First-principles data

[HSE06] Ti5Te4(101) (I4/m), 3.4 Å film: calculated bandgap = 0.55 eV
[SCAN+rVV10] CrWCN (P3m1), (11-20) surface, 8.4 Å film: calculated bandgap = 0.00 eV
[r²SCAN] GaCuMg4 (C2/c): volume per atom = 19.3 Å3/atom
[PET-OMat-S (machine-learned potential)] ordered Rb0.5K1.5NaAs (P3m1), neutral antisite sodium on the potassium sublattice (NaK) (next to 4 As, 4 K and 3 Na), 32-atom cell, from the pure elements: formation energy E_f = 0.07 eV
[r²SCAN] Al2NiCoIr2Zr2 (P-4m2), neutral zirconium vacancy (VZr), 32-atom cell (remark: doubtful): density of states within about 0.4 eV of the Fermi energy = 0.475 states/eV per atom, degree of spin polarisation around EF = 16.23 %, total spin magnetic moment of the cell = 2.69 Bohr magnetons, maximum local spin moment = 1.512 Bohr magnetons
[optB88-vdW] MgMn2Rh3 (P4/mmm), neutral Rh vacancy (14-fold site), 24-atom cell, from the pure elements (remark: doubtful: it includes the strain energy of another functional's geometry): formation energy E_f = 2.18 eV
[HSE06] BiPt8 (C2/m): density of states within about 0.4 eV of the Fermi energy = 0.767 states/eV per atom
[LDA] VMoW2S8 (Imm2) (remark: doubtful): density of states within about 0.4 eV of the Fermi energy = 0.280 states/eV per atom
[r²SCAN] In3CuAs2Te2 (P-4m2), manganese-on-copper substitution (MnCu), 1 in 4 (remark: doubtful: the moment doesn't fit the electron count, so bands are partly filled on this k-mesh): total spin magnetic moment of the cell = 4.75 Bohr magnetons, maximum local spin moment = 4.444 Bohr magnetons
[PBEsol] NaKPH(11-20) (P3m1), 12.4 Å film: E_vac − E_VBM = 2.89 eV
[r²SCAN] Pt5In, (010) film, about 12 Å thick, with Cu for the outermost Pt: density of states within about 0.2 eV of the Fermi energy = 0.446 states/eV per atom
[HSE06] SnSi8C (P1), neutral silicon vacancy (VSi) (site 7 of 8), 30-atom cell, from the pure elements (remark: doubtful: it includes the strain energy of another functional's geometry): formation energy E_f = 3.73 eV
[r²SCAN] PbSnZnRh4Fe (I-4m2): ΔEf = -0.27 eV atom⁻¹
[HSE06] PuNa5O6 (C2/m), sulfur-on-oxygen substitution (SO) (site 1 of 2), 1 in 18 (remark: doubtful: it includes the strain energy of another functional's geometry): substitution energy = 2.66 eV
[HSE06] Al4CuNi2Pt (P4mm), cadmium-on-aluminum substitution (CdAl) (next to 6 Al and 8 Ni), 1 in 16 (remark: doubtful: it includes the strain energy of another functional's geometry): substitution energy = 1.51 eV
[SG4] NbHf6C4N3 (Cm): density of states within about 0.4 eV of the Fermi energy = 0.213 states/eV per atom
[HISS] NiCo3(0001) (P6_3/mmc), 7.9 Å film (remark: doubtful: the cells may be in different spin or electronic states, so their differences needn't come from the stated change): work function φ = 4.60 eV
[HSE06] Mn5Si3-type Y5Si3, lead-on-silicon substitution (PbSi), 1 in 12: substitution energy = 0.42 eV
[LDA] ZnPt2MgSr(100) (I-4m2), 8.3 Å film: density of states within about 0.2 eV of the Fermi energy = 0.489 states/eV per atom
[r²SCAN] AgSi2Bi2As (Cc): mass density = 6.487 g/cm3, ⟨dNN⟩ = 2.532 Å, lattice parameter along the a axis = 7.329 Å, lattice parameter b = 13.13 Å, c-axis length = 7.364 Å, lattice angle β of the conventional cell = 108.4 °
[LDA] ordered CdS0.2Te0.8(11-20) (R3m), 6.8 Å film: E_vac − E_VBM = 5.54 eV
[WC] hexagonal LaH3O3, neutral interstitial oxygen (O_i), 28-atom cell, from the pure elements (remark: doubtful: it includes the strain energy of another functional's geometry): formation energy E_f = 0.22 eV
[optB88-vdW] ordered Hf0.5Zr0.5SeTe (P-3m1), neutral antisite hafnium on the zirconium sublattice (HfZr), 48-atom cell: density of states within about 0.4 eV of the Fermi energy = 0.193 states/eV per atom
[HSE06] Ge5Si2C (Cmm2), B substituting for C, 1 in 4 (remark: doubtful: it includes the strain energy of another functional's geometry): substitution energy = -1.22 eV
[PET-OMat-S (machine-learned potential)] ordered TiTa0.5Nb1.5 (P-1): isotropic shear modulus μ (Hill approximation) = 28.05 GPa, Young's modulus E in the Hill approximation = 78.97 GPa, Poisson's ratio from the Hill-averaged bulk and shear moduli = 0.408, polycrystalline P-wave velocity = 4.582 km s⁻¹, polycrystalline transverse sound velocity = 1.807 km s⁻¹, ΘD (elastic) = 233.1 K
[PBEsol] Cu4MgP2(001) (P4_2/mnm), 5.6 Å film: density of states within about 0.2 eV of the Fermi energy = 0.291 states/eV per atom
[SOGGA11] YCu7O12 (Im-3), neutral Cu vacancy (6-fold site), 40-atom cell: density of states within about 0.4 eV of the Fermi energy = 0.482 states/eV per atom
[HSE06] Ba4SbTe2Br(100) (I4/mmm), 6.9 Å film: conduction band minimum below the vacuum level = 2.09 eV
[PBEsol] HfAg3NaS4 (P-43m), neutral hafnium vacancy (VHf), 36-atom cell (remark: doubtful: the moment doesn't fit the electron count, so bands are partly filled on this k-mesh): total spin magnetic moment of the cell = 0.668 Bohr magnetons, maximum local spin moment = 0.075 Bohr magnetons
[PBEsol] CrTi2CN2 (I4mm), neutral interstitial nitrogen (N_i), 30-atom cell (remark: not the ground state): density of states within about 0.4 eV of the Fermi energy = 0.434 states/eV per atom, degree of spin polarisation around EF = 11.55 %, total spin magnetic moment of the cell = 3.076 Bohr magnetons, maximum local spin moment = 1.820 Bohr magnetons
[r²SCAN] Zn3Pt (Pm-3m), neutral zinc vacancy (VZn), 32-atom cell, Zn-rich: formation energy E_f = 0.78 eV
[HSE06] IrMoV2 (Fm-3m), tin-on-vanadium substitution (Sn_V), 1 in 16: substitution energy = 0.61 eV